Formula  Symmetry  System  Functional  Energy given off on taking up H2O [eV per molecule]  Mass that the first step takes up as H2O [%]
ordered Ba0.5Sr4.5Be2TiN6  P4/nmm, no. 129  species: H2O  r2SCAN  4.56  2.1